{"compound": "TS geometry for migration of atomic phosphorus into Mo(110)", "system": "θ_P = 1.8 atoms/nm², between the lowest surface minimum and the lowest subsurface minimum at depth ≤ 2.15 Å", "method": "rev-vdW-DF2", "remark": "the saddle leads to a state with a displaced host atom", "height of the phosphorus atom over the uppermost atoms of the pristine surface [angstrom]": -2.14, "d_min(P–Mo) [angstrom]": 2.16, "Bader charge of the phosphorus atom [e]": -0.80}